First-principles data

DFT-PBEsol predicts that cubic LaAs [F-43m] (at 1 GPa) has an enthalpy relative to the rock-salt phase of 627.7 meV per atom.

DFT-r2SCAN gives rhombohedral GeSe [R3m] (at 2 GPa) an enthalpy relative to the rock-salt phase of -21.28 meV per atom.

DFT-PBEsol gives GeS [P63mc] (at 2 GPa) an enthalpy relative to the rock-salt phase of 230.5 meV per atom.

PBE+D4 gives wurtzite LiF [P63mc] (at 6 GPa) an enthalpy relative to the rock-salt phase of 75.40 meV per atom.

PW91 predicts that cubic SmO [F-43m] (at 12 GPa) (remark: doubtful: it includes the strain energy of another functional's geometry) has an enthalpy relative to the rock-salt phase of 365.9 meV per atom.

DFT-r2SCAN predicts that hexagonal VN [P63/mmc] (at 9 GPa) (remark: doubtful: it includes the strain energy of another functional's geometry) has an enthalpy relative to the rock-salt phase of -79.87 meV per atom.